Calculated properties

evGW0@r2SCAN run on CdPb₃Sn₂Se₄Te₂ [C2] finished: theoretical VBM–CBM gap = 0.3 eV
HSEsol run on Hf2V [P4/nmm] finished: theoretical VBM–CBM gap = 0.0 eV